According to r²SCAN, indium at the silicon position (In_Si) in FeB-type TiSi (Pnma, orthorhombic) (1 in every 16 substituted) has an electronic DOS in a window of about ±0.4 eV centered on the Fermi energy of 0.411 states/eV per atom.
At the GGA-PBEsol level, a cesium substitutional (Cs_Ac) in Ac (Fm-3m, cubic) (with 12.5% cesium) shows an electronic DOS in a window of about ±0.4 eV centered on the Fermi energy of 1.536 states/eV per atom.
At the rSCAN level, rock-salt AlAs (Fm-3m, cubic) shows an electronic DOS in a window of about ±0.4 eV centered on the Fermi energy of 0.330 states/eV per atom.
According to DFT-LDA, TiPtSTe3 (Pm, monoclinic) has an electronic DOS in a window of about ±0.4 eV centered on the Fermi energy of 0.293 states/eV per atom.
According to GGA-PBEsol, copper at the cobalt position (Cu_Co) (next to 8 Co and 4 Ta) in ordered Ta0.5Nb0.5Co3 (P4/mmm, tetragonal) (with 16.7% copper) (remark: doubtful: the average over energy may be far from the value at the Fermi level itself, and can even change the other way) has an electronic DOS in a window of about ±0.4 eV centered on the Fermi energy of 0.743 states/eV per atom.
According to DFT-LDA, Ga4As3N (P-43m) (remark: doubtful) has an electronic DOS in a window of about ±0.4 eV centered on the Fermi energy of 0.106 states/eV per atom.
At the r²SCAN level, PtNiCuAl3 (P4mm) shows an electronic DOS in a window of about ±0.4 eV centered on the Fermi energy of 0.287 states/eV per atom.
According to GGA-PBEsol, Cu2NiO4 (Imma, orthorhombic) has an electronic DOS in a window of about ±0.4 eV centered on the Fermi energy of 0.666 states/eV per atom.